Simulation summary

Within r2SCAN+rVV10, a Sm3Bi7(010) slab in Immm, No. 71 is found to have a surface energy γ of 0.74 J/m2.
Within HSE06, SnSi10N14 in P21/m, No. 11 is found to have a calculated lowest direct bandgap of 2.15 eV.
Within AMSET without the carriers' screening of phonons (r2SCAN's bands fitted to HSE06's, with spin-orbit coupling), Sc2SeS2 in Immm, No. 71 is found to have a μn at 900 K from AMSET of 8 cm²/Vs, a (S²σ)_max (n-type, T = 900 K, AMSET) of 18.8 μW/(cm K²), an AMSET thermopower at n = 10¹⁹ cm⁻³ and T = 900 K of -465 μV K⁻¹, a zT_max (n-type, 900 K, assumed κ_lat) of 0.80, an AMSET electron mobility along the second-best axis at 900 K of 6 cm²/Vs and a Fröhlich scattering rate for electrons in the pristine material at 900 K of 307.6 per ps.
a NaZn2AlTe4(001) slab in I-42m, No. 121 was studied in r2SCAN+rVV10, where its surface energy γ equals 0.42 J/m2.
Within r2SCAN+rVV10, NaLiCdTe2 in P3m1, No. 156 is found to have a bulk modulus K of 27 GPa.
La2ZrTiO4N2 in P21 was studied in r²SCAN, where its ρ equals 6.38 g cm⁻³, its formation energy ΔEcp relative to the most competing phases equals 7 meV atom⁻¹ and its atomisation energy per atom equals 6.95 eV atom⁻¹.
Within HSE06, BaMgPt2O6 in Pnma, No. 62 is found to have a calculated E_gap of 2.47 eV.
Within PBEsol, RbK3O in P63/mmc, No. 194 is found to have a ΔHf of -0.63 eV atom⁻¹.
Within r2SCAN+U, LaNpO4 in P4/mmm is found to have an average volume per atom of 13.8 A^3/atom.
Within PBEsol, a BaHg5(11-20) slab in P6/mmm, No. 191 is found to have a work function of 3.58 eV.
Within r2SCAN+rVV10, AgRh2Ir3Sb4Te2Se6 in P-3 is found to have a bulk modulus K of 122 GPa.
A (010) slab of perovskite calcium ferrate(IV) in Pnma, No. 62 was studied in r²SCAN, where its valence band maximum below the vacuum level equals 5.87 eV.
CrV3N4 in P-6m2 was studied in r²SCAN, where its calculated E_gap equals 0.00 eV.
Within r2SCAN+rVV10, the (10-3) surface of KNa3InGa3BiSb15 in Pm (remark: may be polar) is found to have a surface energy γ of 0.54 J/m2.
Ba2AuP in I41/amd, No. 141 was studied in r2SCAN+rVV10, where its ΔHf equals -0.97 eV atom⁻¹.
Within r²SCAN, ReAl2 in I4/mmm, No. 139 is found to have a ρ of 9.25 g cm⁻³, a formation energy ΔEcp relative to the most competing phases of 76 meV atom⁻¹, an atomisation energy per atom of 5.20 eV atom⁻¹ and a density of states at the Fermi level of 0.45 per eV per atom.
Within r²SCAN, AuInSiTe4 in P222 is found to have a phonon thermal conductivity κph in the direction where it is highest, from the Boltzmann equation with r2SCAN at 300 K of 1.01 W m-1 K-1.
BeTi3B6O16 in R3m, No. 160 was studied in r2SCAN+U, where its shear modulus μ equals 135 GPa and its Young's modulus E equals 334 GPa.
BS in P2/m was studied in r²SCAN, where its ρ equals 2.61 g cm⁻³ and its atomisation energy per atom equals 4.98 eV atom⁻¹.
a MgPtO3(0001) slab in R-3, No. 148 was studied in r²SCAN, where its surface energy γ equals 0.95 J/m2.
NiCuAl3 in Cmcm, No. 63 was studied in r²SCAN, where its ρ equals 4.80 g cm⁻³, its formation energy ΔEcp relative to the most competing phases equals 12 meV atom⁻¹, its atomisation energy per atom equals 4.31 eV atom⁻¹ and its density of states at the Fermi level equals 0.22 per eV per atom.
CaMo2O4 in Pnma, No. 62 was studied in r2SCAN+U, where its shear modulus μ equals 72 GPa and its Young's modulus E equals 190 GPa.
Within r2SCAN+rVV10, Be3TeS2 in Cmc21, No. 36 is found to have a bulk modulus K of 83 GPa.
Within HSE06, yttrium disulfide in C2/m, No. 12 is found to have a calculated lowest direct bandgap of 3.13 eV and a calculated band gap including spin-orbit coupling of 2.85 eV.